{"formula": "PbZrF6", "sg": "Cmme", "xc": "r²SCAN shifted to the HSE06 gap", "onset of direct absorption at 1 per μm [eV]": 6.84, "theoretical onset above band gap [eV]": 0.27, "onset of direct absorption at 10 per μm [eV]": 7.00, "direct absorption at 589 nm [per μm]": 0.00, "efficiency of an ideal solar cell 0.5 μm thick by direct absorption [%]": 0.0}